Simulation summary

According to MACE-MPA-0 (machine-learned potential), FeNi2Pt (space group Pmmm) (+1.6% biaxial strain in the (001) plane) has an energy relative to the unstrained cell of 6.768 meV/atom and a mean in-plane stress, positive in tension of 5.373 GPa.

At the PET-MAD-S 1.6 (machine-learned potential) level, Se10Ta3V (space group Amm2) shows a lowest optical phonon at the zone centre (negative if imaginary) of -39.40 cm⁻¹.